Calculated properties

ordered Na0.5Li0.5BeP(11-20) (P-3m1) (3.6 Å film) was studied in HSEsol (remark: doubtful: it includes the strain energy of another functional's geometry), where its surface energy γ equals 0.70 J/m2.
ordered In0.25Al0.75As(11-20) (P3m1) (10.2 Å film) was studied in GGA-PBEsol, where its surface energy γ equals 0.63 J/m2.
Pb6Se5Te(10-10) (P-3m1) (3.8 Å film) was studied in GGA-PBEsol, where its surface energy γ equals 0.48 J/m2.
Zn2Ni3Mn(10-10) (P-3m1) (10.4 Å film) was studied in HSE12 (remark: doubtful: it includes the strain energy of another functional's geometry), where its surface energy γ equals 1.81 J/m2.
Within PET-OMAD-S (machine-learned potential), WV3(001) (Cmcm) (8.5 Å film) is found to have a surface energy γ of 2.76 J/m2.
The (001) surface of Sr3Au2Sn2 (C2/m) (15.1 Å film) was studied in r²SCAN+D3(BJ)-ATM, where its surface energy γ equals 0.83 J/m2.
Within HSE06, ordered W0.5Mo0.5Ge(11-20) (P-6m2) (11.1 Å film) (remark: doubtful: it includes the strain energy of another functional's geometry) is found to have a surface energy γ of 2.31 J/m2.
Within MS0, SnS(100) (I4/m) (5.5 Å film) (remark: doubtful: it includes the strain energy of another functional's geometry) is found to have a surface energy γ of 0.07 J/m2.